Calculated properties

We ran HSE on the (100) surface of Lu2Au2In (P4/mbm) (3.9 Å film) and found that its computed E<sub>g</sub> is 0.00 eV.
When the (110) face of LaAu<sub>2</sub> (#74) (film thickness 9.8 Å) is calculated with HSE, the computed E<sub>g</sub> is 0.00 eV.
When the (100) face of Sc<sub>2</sub>BiO (#129) (film thickness 10.5 Å) is calculated with r²SCAN, the computed E<sub>g</sub> is 0.00 eV.
We ran HSE on the (100) face of Li<sub>2</sub>SrSnSe<sub>4</sub> (#121) (film thickness 7.0 Å) and found that its computed E<sub>g</sub> is 3.17 eV.
When the (110) face of Ti<sub>3</sub>Te<sub>4</sub> (#12) (film thickness 7.1 Å) is calculated with r²SCAN+SOC (remark: doubtful: the gap is so narrow that the bands may be crossed or inverted), the computed E<sub>g</sub> is 0.04 eV.
When Mg4ZnSTeSe3 (P1) is calculated with r²SCAN+rVV10, the computed E<sub>g</sub> is 2.91 eV.
We ran HSE on the (0001) face of Co (#191) (film thickness 5.6 Å) and found that its computed E<sub>g</sub> is 0.00 eV. In the lab, bulk Co (P63/mmc) shows a band gap of 0 eV (a metal, no gap).
We ran BEEF-vdW on the (11-20) surface of CsCO3 (R-3c) (8.9 Å film) and found that its computed E<sub>g</sub> is 0.00 eV.
We ran HISS on ScAg8 (I4/mmm) and found that its computed E<sub>g</sub> is 0.00 eV.
When MnCuIn<sub>2</sub> (#123) is calculated with PBEsol+DMFT, the computed E<sub>g</sub> is 0.00 eV.
We ran HSE06+D3 on Hf2ZrS3Se3 (Cm) and found that its computed E<sub>g</sub> is 1.30 eV.
When La<sub>2</sub>ZnCd<sub>2</sub>Ga<sub>2</sub> (#8) is calculated with HSE12, the computed E<sub>g</sub> is 0.00 eV.
We ran HSEsol on the (110) face of PtGe<sub>2</sub> (#58) (film thickness 16.9 Å) and found that its computed E<sub>g</sub> is 0.00 eV. Experiment gives bulk PtGe2 (Pnnm) a band gap of 0 eV (metallic, no gap).
When SrIr<sub>2</sub>O<sub>6</sub> (#162) is calculated with r²SCAN-L, the computed E<sub>g</sub> is 0.00 eV.
When MoPt2Se5Te (Cm) is calculated with LDA (remark: doubtful: the gap is so narrow that the bands may be crossed or inverted), the computed E<sub>g</sub> is 0.04 eV.
When Rb<sub>3</sub>Li<sub>3</sub>Zn<sub>2</sub>CdS<sub>6</sub> (#22) is calculated with GW (G₀W₀@HSE06), the computed E<sub>g</sub> is 4.22 eV.
When the (11-20) face of ordered Sn<sub>0.25</sub>Ge<sub>0.75</sub>S<sub>0.5</sub>Se<sub>0.5</sub> (#160) (film thickness 7.8 Å) is calculated with HSE, the computed E<sub>g</sub> is 1.28 eV.
When the (10-10) face of VMoF<sub>6</sub> (#148) (film thickness 7.4 Å) is calculated with HSE, the computed E<sub>g</sub> is 1.65 eV.
We ran GGA-PBEsol on MgMnF<sub>4</sub> (#15) and found that its computed E<sub>g</sub> is 2.36 eV.
When the (0001) surface of Lu2O3 (R-3c) (9.8 Å film) is calculated with r²SCAN+SOC, the computed E<sub>g</sub> is 2.12 eV. When bulk Lu2O3 (Ia-3) is measured, the band gap is 5.5 eV.
When a thin film exposing the (001) face of NbV<sub>2</sub>Ga<sub>2</sub> (~10 Å thick ({110} of the parent tetragonal lattice)) is calculated with HSE12s, the computed E<sub>g</sub> is 0.00 eV.
We ran HISS on the (100) surface of La2FeAlO6 (I4/m) (8.1 Å film) (remark: not the ground state) and found that its computed E<sub>g</sub> is 4.26 eV.
We ran HSE on the (100) face of CaMnFeSi<sub>2</sub> (#119) (film thickness 7.7 Å) and found that its computed E<sub>g</sub> is 0.00 eV.
When Hf<sub>2</sub>FeCu (#225) is calculated with PBEsol+DMFT, the computed E<sub>g</sub> is 0.00 eV.
We ran HSE on SrMg<sub>2</sub>PtIn (#107) and found that its computed E<sub>g</sub> is 0.00 eV.
When ScPtPdZn (#119) is calculated with PBEsol+DMFT, the computed E<sub>g</sub> is 0.00 eV.
We ran HSE on VW3Cr4 (P4/mmm) and found that its computed E<sub>g</sub> is 0.00 eV.
When the (10-11) face of YNi<sub>6</sub>Ge<sub>6</sub> (#191) (film thickness 11.5 Å) is calculated with HSE, the computed E<sub>g</sub> is 0.00 eV.
We ran HSE on the (110) face of Ba<sub>5</sub>Ga<sub>2</sub>Bi<sub>5</sub> (#12) (film thickness 4.5 Å) and found that its computed E<sub>g</sub> is 0.00 eV.
When Mo2VReS8 (Imm2) is calculated with DSH, the computed E<sub>g</sub> is 1.05 eV.
When a thin film exposing the (110) face of Fe<sub>5</sub>CoNi<sub>4</sub> (~8 Å thick ({310} of the parent tetragonal lattice), outermost Fe replaced by Pd) is calculated with HSE, the computed E<sub>g</sub> is 0.00 eV.
When YScAsTe (Cm) is calculated with rMS-RPBEl, the computed E<sub>g</sub> is 0.00 eV.